First-principles data

When Al2CuO4 spinel is calculated with LDA, the net spin moment is 0.14 μB/atom.